Computed values

formula & space group & theory & density [g/cm³] & average nearest-neighbour interatomic distance [Å] & cell length a [Å] & unit-cell edge length b [Å] & c lattice constant [Å] & interaxial angle β in the conventional cell [°] \\
\hline
BaCa3Ag4Sn4 & C2 & r2SCAN & 6.162 & 2.963 & 9.068 & 8.416 & 9.060 & 114.9 \\